| crystal | symmetry | case | method | remark | result |
|---|---|---|---|---|---|
| SrLa₇Cu₄Sn₄O₂₄ | Pm | - | DFT (r2SCAN) | the crystal is unstable | O₂ release energy -1.97 eV per molecule |
| Li₂CuW₂O₈ | P-1 | - | r2SCAN+U | - | O₂ release energy 3.53 eV per molecule; first-step weight loss due to O₂ release 2.8 % |
| SrPbTi₂O₆ | Amm2 | - | r2SCAN+U | the crystal is unstable | O₂ release energy 5.45 eV per molecule |
| NiSn(BO₃)₂ | R-3 | - | r2SCAN+U | - | O₂ release energy 5.78 eV per molecule; first-step weight loss due to O₂ release 10.8 % |
| GdPd₂O₄ | I4₁/a | species: O2 | DFT (r2SCAN) | - | O₂ release energy 2.13 eV per molecule; first-step weight loss due to O₂ release 1.8 % |
| Ba₃Ru₂O₇ | I4/mmm | - | DFT (r2SCAN) | the crystal is unstable | O₂ release energy 4.37 eV per molecule |
| HgAs₂O₆ | P-31m | - | DFT (r2SCAN) | - | O₂ release energy 2.39 eV per molecule; first-step weight loss due to O₂ release 5.4 % |
| brownmillerite-type Sr₂MnGaO₅ | - | - | DFT (r2SCAN) | the crystal is unstable | O₂ release energy 7.21 eV per molecule |